Task: estimate the r²SCAN+rVV10, averaged at 300 K result for tetragonal LiHg2GaSe4 [I-4].
Answer: mean hole mass 0.84 mₑ